DFT results

DFT-r2SCAN predicts that HfPt9Sn2 (P4/mmm) has a 5d-projected electron count per Hf site in the occupied bands of 2.9, a hafnium 5d band centre (filled states only, Fermi level at zero) of -4.06 eV, a 5d-projected electron count per Pt site in the occupied bands of 9.0, a platinum 5d band centre (filled states only, Fermi level at zero) of -3.60 eV, a 5s-projected electron count per Sn site in the occupied bands of 1.4 and a tin 5s band centre (filled states only, Fermi level at zero) of -8.34 eV.
DFT-r2SCAN gives EuNi2Ge2 (I4/mmm) a 5d-projected electron count per Eu site in the occupied bands of 1.9, a europium 5d band centre (filled states only, Fermi level at zero) of -3.54 eV, a 4f-projected electron count per Eu site in the occupied bands of 6.7, a europium 4f band centre (filled states only, Fermi level at zero) of -0.37 eV, a 3d-projected electron count per Ni site in the occupied bands of 8.9 and a nickel 3d band centre (filled states only, Fermi level at zero) of -2.03 eV.
r2SCAN+U predicts that CrLa$_3$O$_{12}$Ti$_3$ (P1) has a 3d-projected electron count per Ti site in the occupied bands of 1.9, a normalized first moment of the occupied Ti 3d projected density of states about the VBM of -3.97 eV, a 2p-projected electron count per O site in the occupied bands of 4.9 and a normalized first moment of the occupied O 2p projected density of states about the VBM of -2.96 eV.
DFT-r2SCAN gives As$_4$NiRh$_3$Sr$_2$ (P$\bar{4}$m2) a 3d-projected electron count per Ni site in the occupied bands of 9.0, a nickel 3d band centre (filled states only, Fermi level at zero) of -1.73 eV, a 4d-projected electron count per Rh site in the occupied bands of 8.4, a rhodium 4d band centre (filled states only, Fermi level at zero) of -2.74 eV, a 4s-projected electron count per As site in the occupied bands of 1.7 and an arsenic 4s band centre (filled states only, Fermi level at zero) of -11.71 eV.
DFT-r2SCAN predicts that La7Fe4C9 (C2/m) has a 2p-projected electron count per C site in the occupied bands of 3.1 and a carbon 2p band centre (filled states only, Fermi level at zero) of -3.79 eV.
DFT-r2SCAN predicts that B$_6$C$_3$Ce$_2$Sc (P6/mmm) has a 2p-projected electron count per B site in the occupied bands of 2.4, a boron 2p band centre (filled states only, Fermi level at zero) of -4.69 eV, a 2p-projected electron count per C site in the occupied bands of 3.1 and a carbon 2p band centre (filled states only, Fermi level at zero) of -4.65 eV.
r2SCAN+rVV10 predicts that F$_7$RbSb$_2$ (P2$_1$/c) has a 4p-projected electron count per Rb site in the occupied bands of 6.0, a normalized first moment of the occupied Rb 4p projected density of states about the VBM of -8.14 eV, a 5s-projected electron count per Sb site in the occupied bands of 1.6, a normalized first moment of the occupied Sb 5s projected density of states about the VBM of -5.17 eV, a 5p-projected electron count per Sb site in the occupied bands of 1.2 and a normalized first moment of the occupied Sb 5p projected density of states about the VBM of -3.83 eV.
DFT-r2SCAN predicts that CdCrO4 (C2/m) has a 4d-projected electron count per Cd site in the occupied bands of 9.9, a normalized first moment of the occupied Cd 4d projected density of states about the VBM of -6.09 eV, a 3d-projected electron count per Cr site in the occupied bands of 3.9, a normalized first moment of the occupied Cr 3d projected density of states about the VBM of -3.61 eV, a 2p-projected electron count per O site in the occupied bands of 4.8 and a normalized first moment of the occupied O 2p projected density of states about the VBM of -2.18 eV.
DFT-r2SCAN predicts that CuPtSb (Cmce) has a 5d-projected electron count per Pt site in the occupied bands of 9.1, a platinum 5d band centre (filled states only, Fermi level at zero) of -3.74 eV, a 3d-projected electron count per Cu site in the occupied bands of 9.7, a copper 3d band centre (filled states only, Fermi level at zero) of -2.81 eV, a 5s-projected electron count per Sb site in the occupied bands of 1.7 and an antimony 5s band centre (filled states only, Fermi level at zero) of -9.66 eV.
DFT-r2SCAN predicts that CuGe$_2$LaPd (I$\bar{4}$m2) has a 5d-projected electron count per La site in the occupied bands of 2.2, a lanthanum 5d band centre (filled states only, Fermi level at zero) of -2.49 eV, a 4f-projected electron count per La site in the occupied bands of 0.2, a lanthanum 4f band centre (filled states only, Fermi level at zero) of -1.98 eV, a 4d-projected electron count per Pd site in the occupied bands of 9.3 and a palladium 4d band centre (filled states only, Fermi level at zero) of -3.45 eV.
DFT-r2SCAN predicts that CoSnZr (F$\bar{4}$3m) has a 5p-projected electron count per Sn site in the occupied bands of 3.1 and a tin 5p band centre (filled states only, Fermi level at zero) of -2.58 eV.
r2SCAN+rVV10 gives Cs$_3$O$_6$RbSe$_2$ (P$\bar{3}$m1) a 2p-projected electron count per O site in the occupied bands of 5.0 and a normalized first moment of the occupied O 2p projected density of states about the VBM of -1.93 eV.
DFT-r2SCAN predicts that La3PtSi3 (C2/m) has a 5d-projected electron count per La site in the occupied bands of 2.2, a lanthanum 5d band centre (filled states only, Fermi level at zero) of -2.22 eV, a 4f-projected electron count per La site in the occupied bands of 0.2, a lanthanum 4f band centre (filled states only, Fermi level at zero) of -1.80 eV, a 5d-projected electron count per Pt site in the occupied bands of 8.9 and a platinum 5d band centre (filled states only, Fermi level at zero) of -3.69 eV.
DFT-r2SCAN gives La$_8$PdRh$_2$Ru (P2/m) a 4d-projected electron count per Rh site in the occupied bands of 8.3, a rhodium 4d band centre (filled states only, Fermi level at zero) of -2.97 eV, a 4d-projected electron count per Pd site in the occupied bands of 9.2 and a palladium 4d band centre (filled states only, Fermi level at zero) of -3.97 eV.
DFT-r2SCAN gives AuVZr$_2$ (P4/mmm) a 4d-projected electron count per Zr site in the occupied bands of 3.2, a zirconium 4d band centre (filled states only, Fermi level at zero) of -1.93 eV, a 3d-projected electron count per V site in the occupied bands of 3.8, a vanadium 3d band centre (filled states only, Fermi level at zero) of -1.57 eV, a 5d-projected electron count per Au site in the occupied bands of 9.5 and a gold 5d band centre (filled states only, Fermi level at zero) of -5.41 eV.
DFT-r2SCAN predicts that GeRhSiY$_2$ (C2/m) has a 4d-projected electron count per Y site in the occupied bands of 2.1, an yttrium 4d band centre (filled states only, Fermi level at zero) of -2.35 eV, a 4d-projected electron count per Rh site in the occupied bands of 8.4, a rhodium 4d band centre (filled states only, Fermi level at zero) of -2.99 eV, a 4s-projected electron count per Ge site in the occupied bands of 1.3 and a germanium 4s band centre (filled states only, Fermi level at zero) of -8.71 eV.
DFT-r2SCAN gives K2NbSi6O15 (P-1) a 2p-projected electron count per O site in the occupied bands of 5.0 and a normalized first moment of the occupied O 2p projected density of states about the VBM of -6.36 eV.
DFT-r2SCAN gives AgF$_5$Sn (C2/c) a 2p-projected electron count per F site in the occupied bands of 5.6 and a normalized first moment of the occupied F 2p projected density of states about the VBM of -4.30 eV.
r2SCAN+rVV10 gives CsK2Au3Bi2 (R-3m) a 5p-projected electron count per Cs site in the occupied bands of 6.0, a normalized first moment of the occupied Cs 5p projected density of states about the VBM of -9.25 eV, a 3p-projected electron count per K site in the occupied bands of 6.0, a normalized first moment of the occupied K 3p projected density of states about the VBM of -14.70 eV, a 5d-projected electron count per Au site in the occupied bands of 9.8 and a normalized first moment of the occupied Au 5d projected density of states about the VBM of -3.58 eV.
DFT-r2SCAN predicts that Ba$_2$O$_6$PaSc (Fm$\bar{3}$m) has a 5f-projected electron count per Pa site in the occupied bands of 1.6, a normalized first moment of the occupied Pa 5f projected density of states about the VBM of -1.56 eV, a 2p-projected electron count per O site in the occupied bands of 4.9 and a normalized first moment of the occupied O 2p projected density of states about the VBM of -1.70 eV.
DFT-r2SCAN gives BaAu10Sn (Pmmm) a 5p-projected electron count per Ba site in the occupied bands of 6.0, a barium 5p band centre (filled states only, Fermi level at zero) of -13.74 eV, a 5d-projected electron count per Au site in the occupied bands of 9.8, a gold 5d band centre (filled states only, Fermi level at zero) of -4.40 eV, a 5s-projected electron count per Sn site in the occupied bands of 1.9 and a tin 5s band centre (filled states only, Fermi level at zero) of -6.64 eV.
DFT-r2SCAN gives As$_4$HfNi$_2$Pd$_2$Ti$_2$ (Pm) a 5d-projected electron count per Hf site in the occupied bands of 3.1, a hafnium 5d band centre (filled states only, Fermi level at zero) of -3.28 eV, a 3d-projected electron count per Ti site in the occupied bands of 2.9, a titanium 3d band centre (filled states only, Fermi level at zero) of -2.39 eV, a 3d-projected electron count per Ni site in the occupied bands of 8.9 and a nickel 3d band centre (filled states only, Fermi level at zero) of -2.44 eV.
DFT-r2SCAN predicts that BiCrGaO$_6$ (P4$_2$nm) has a 4p-projected electron count per Ga site in the occupied bands of 0.7, a normalized first moment of the occupied Ga 4p projected density of states about the VBM of -4.37 eV, a 3d-projected electron count per Cr site in the occupied bands of 3.9, a normalized first moment of the occupied Cr 3d projected density of states about the VBM of -2.95 eV, a 2p-projected electron count per O site in the occupied bands of 4.9 and a normalized first moment of the occupied O 2p projected density of states about the VBM of -3.06 eV.
DFT-r2SCAN gives CaGe$_2$Rh$_2$Sr (P4mm) a 4d-projected electron count per Rh site in the occupied bands of 8.5, a rhodium 4d band centre (filled states only, Fermi level at zero) of -2.96 eV, a 4s-projected electron count per Ge site in the occupied bands of 1.5, a germanium 4s band centre (filled states only, Fermi level at zero) of -9.08 eV, a 4p-projected electron count per Ge site in the occupied bands of 3.3 and a germanium 4p band centre (filled states only, Fermi level at zero) of -3.13 eV.